amorphous In-Ga oxide (In:Ga = 3:1), In atom (bonded to 6 O; 2.55 Å from the defect) at an O vacancy (charge +2; the missing O was bonded to 2 In and 1 Ga; nearest metals In at 2.4 Å, In at 2.5 Å, Ga at 3.0 Å, In at 3.2 Å and Ga at 3.4 Å) by HSE06 on r²SCAN geometries (remark: such values missed their lab check, which had only other elements; a learned potential made the glass) => C_Q (e²qQ/h) of ¹¹⁵In 247 MHz
amorphous indium gallium zinc oxide with an atomic ratio of In:Ga:Zn = 3:2:1, In atom (bonded to 5 O; 3.32 Å from the defect) at interstitial H (charge +1; as a hydroxyl; nearest metals Ga at 2.4 Å, In at 2.6 Å, Zn at 2.6 Å, Ga at 2.8 Å and In at 3.1 Å) by r²SCAN (remark: such values missed their lab check, which had only other elements; a learned potential made the glass) => C_Q (e²qQ/h) of ¹¹⁵In -203 MHz, asymmetry ηQ of the quadrupole coupling tensor 0.49
amorphous indium gallium zinc oxide with an atomic ratio of In:Ga:Zn = 2:2:1, In atom (bonded to 5 O; to 6 O without the defect; 3.83 Å from the defect) at interstitial H (charge -1; as H on metal; nearest metals Ga at 1.6 Å, In at 1.9 Å, Ga at 2.7 Å, Zn at 3.1 Å and Ga at 3.2 Å) by LAK on r²SCAN geometries (remark: such values missed their lab check, which had only other elements; a learned potential made the glass; usually not the lowest form at this charge) => C_Q (e²qQ/h) of ¹¹⁵In -122 MHz
amorphous form of InGaZnO4, In atom (bonded to 6 O; 3.75 Å from the defect) at an O vacancy holding one H (charge -1; as H on metal; the missing O was bonded to 3 In and 1 Ga; nearest metals In at 1.6 Å, In at 1.8 Å, In at 2.2 Å, Zn at 3.5 Å and Ga at 3.6 Å) by LAK on r²SCAN geometries (remark: such values missed their lab check, which had only other elements; a learned potential made the glass; metals trap two of the electrons, and in HSE06 such forms are almost never as stable as charge +1; the sign means little, as η is near 1) => C_Q (e²qQ/h) of ¹¹⁵In 90 MHz